scandium trialuminide (Al<sub>3</sub>Sc) (space group No. 221), randomly located fluorine interstitial defects (F_i), 12.0 per 100 lattice sites
functional: PBEsol
remark: the interstitials may not be on their most stable site; not fully relaxed
RMS atomic displacement from lattice sites: 0.21 angstrom
largest principal strain against the perfect crystal at equal volume, in any cell, uncertain by up to 2 points: 0.5 %
average interstitial–Al coordination number: 2.3
average interstitial–Sc coordination number: 0.9

fluorinated (-111) surface of monoclinic HfO<sub>2</sub> with 18.3 F atoms per nm², N atom (bonded to 2 C and Ta, and to Hf of the surface; N-C 1.49 Å, N-Ta 2.08 Å, N-surface Hf 2.36 Å) of intact adsorbed Ta(NMe2)5, coverage 0.76 per nm²
functional: r2SCAN ΔSCF on r2SCAN+rVV10 geometries
remark: its lab check passed, but had no case like this; the surface is metastable, as it has a lower form; a bond of the surface opens
N 1s core-level binding energy (CLBE, from the surface's pre-adsorption vacuum level, aligned to one measured peak): 406.35 eV

α-cristobalite SiO<sub>2</sub>(101) with a single-silanol density of 4.9 nm⁻², gain peak (mostly the umbrella of CH3 bonded to Si) in the infrared difference spectrum (after less before, reacting groups only, field normal to the surface, 20 cm-1 line width) of the step O-H* + SiMe3(NMe2) → O-SiMe3* + HNMe2, 1.6 nm² cell
functional: r2SCAN+rVV10
remark: such values missed their lab check in r2SCAN+rVV10; the product may have lower forms
ω<sub>harm</sub>: 1278 cm-1

reactant complex of the gas-phase protolysis MoCp2Cl2 + HCl → MoCpCl3 + CpH, singlet
functional: PW6B95-D3(BJ)//ωB97X-D3(BJ)
remark: not checked against measurements
ΔH_298 with respect to the isolated reactants: -41.6 kJ mol⁻¹

amorphous In-Ga oxide (In:Ga = 1:5), Ga atom (bonded to 5 O; 3.89 Å from the defect) at an O vacancy holding one H (charge +1; as H on metal; the missing O was bonded to 3 Ga; nearest metals Ga at 1.9 Å, Ga at 2.2 Å, Ga at 2.5 Å, Ga at 3.4 Å and Ga at 3.4 Å)
functional: r2SCAN
remark: not checked against measurements; a learned potential made the glass; includes a lasting rearrangement of the glass; without the cell's charged background, about 0.2 eV higher per unit of positive charge; with the core hole its sign may differ
initial-state gallium 1s core-electron binding energy minus its mean value in the film without defects: -0.11 eV
Ga 1s binding energy shift in the initial-state approximation, relative to the same atom without the defect: 0.17 eV

amorphous Ga-Zn oxide (Ga:Zn = 2:1), Ga atom (bonded to 4 O; to 5 O without the defect; 2.16 Å from the defect) at an O vacancy (charge 0; the missing O was bonded to 3 Ga; nearest metals Ga at 1.4 Å, Ga at 2.2 Å, Ga at 2.8 Å, Zn at 3.3 Å and Ga at 3.3 Å)
functional: r2SCAN
remark: not checked against measurements; a learned potential made the glass; with the core hole its sign may differ
initial-state gallium 1s core-electron binding energy minus its mean value in the film without defects: 0.37 eV
Ga 1s binding energy shift in the initial-state approximation, relative to the same atom without the defect: 0.34 eV

tetragonal germania, substitutional Si impurity at the Ge site complexed with a substitutional Al impurity at the Ge site (Si<sub>Ge</sub>–Al<sub>Ge</sub>), charge 0, spin 1/2, about Cs symmetry, nucleus: Ge with 6 O at 1.83 to 2.02 Å, 2.02 Å from the atom with the most spin
functional: DD-PBE0 on HSE06 geometries
nuclear quadrupole coupling constant C<sub>Q</sub> of ⁷³Ge: 26.2 MHz
net spin within the atom's Voronoi cell: -0.007 electrons

interstitial-type H defect near the boundary of non-crystalline La<sub>2</sub>O<sub>3</sub> on non-crystalline HfO<sub>2</sub>, 6.3 Å into the amorphous La2O3 from interface 2, bonded to 1 O at charge +1, bonded to 4 La at charge -1, Fermi level at the VBM of amorphous La2O3, against H2 molecules
functional: r2SCAN
remark: one site in one model; not checked against measurements
ΔH<sub>f</sub> (q = +1): -2.47 eV

manganese substituting for molybdenum next to one hydrogen adatom in free-standing monolayer 2H-MoTe<sub>2</sub>
functional: HSE06
remark: the same atoms are lower as another defect; such sites, shapes and spins missed their lab check
shortest Mn–Te bond length, charge state +1: 2.63 angstrom
net atomic charge of Mn from Bader analysis, charge state +1: 0.80 e
shortest H–Te bond length, charge state +1: 1.69 angstrom
h_H above the outer atomic plane (q = +1): 1.34 angstrom
net atomic charge of H from Bader analysis, charge state +1: -0.22 e
shortest Mn–Te bond length, charge state 0: 2.62 angstrom

wurtzite aluminum nitride, substitutional Ni impurity at the Al site (Ni<sub>Al</sub>), charge -2, spin 1/2, about Cs symmetry, nucleus: N with 3 Al at 1.82 Å and 1 Ni at 2.06 Å, 2.06 Å from the atom with the most spin
functional: PBEsol on HSE06 geometries
¹⁴N isotropic hyperfine coupling constant: 6.72 MHz
axial part b of the ¹⁴N hyperfine interaction (A∥ = a<sub>iso</sub> + 2b): 2.82 MHz
¹⁴N NQCC: 0.88 MHz
net spin within the atom's Voronoi cell: 0.047 electrons

adsorbate-free amorphous InGaZnO<sub>4</sub>, band of the symmetric C-H stretch of CH3 bonded to Ga (one mode per cell) at the reacting site before the step AlMe2* → AlMe* + Me* (earlier: AlMe3 monomer dissociates at its bond to Me), 1.2 nm² cell
functional: r2SCAN+rVV10
remark: such values missed their lab check in r2SCAN+rVV10; one small patch, and a learned potential made the glass
ω<sub>harm</sub>: 3026 cm-1
anharmonic frequency (Morse estimate): 2898 cm-1
ν̃_harm with H replaced by ²H: 2170 cm-1

wurtzite zinc(II) oxide (space group No. 186), missing O atom complexed with a substitutional Ga impurity at the Zn site (v<sub>O</sub>–Ga<sub>Zn</sub>), net spin 1 μB at charge +2 and 0 μB at charge +1
functional: r2SCAN
remark: one charge is never the lowest (negative U); the pair isn't bound at some charges; one charge would lose its carrier to a band; such barriers missed their lab check, and real ones can be far lower
ΔE<sub>b</sub> for electron capture, q = +2 (classical, from potential energy curves along the configuration coordinate): 0.04 eV
classical barrier to hole trapping by the defect in charge state +1, from configuration-coordinate curves: 0.27 eV